Simulation summary

With TASK, we obtain for scheelite calcium tungstate (based on the r2SCAN crystal structure) a calculated lowest direct bandgap of 5.13 eV.

With HSE06+D3, we obtain for chromium gallium carbide (Cr2GaC) (P63/mmc, No. 194) a Cr spin moment of 2.17 Bohr magnetons.